formula, space group, system, functional, surface energy σ [J m⁻²]
MoRh2Zn (110), P4/mmm, film thickness 3.9 Å, PET-OMAD-S (machine-learned potential), 2.43
Ge3O4 (010), Pbam, film thickness 20.9 Å, MACE-MPA-0 (machine-learned potential), 0.28
Ti3Rh2Pd (110), P4/mmm, film thickness 8.2 Å, r²SCAN, 1.90
Cr2CoGe (110), F-43m, film thickness 6.0 Å, MACE-MPA-0 (machine-learned potential), 1.81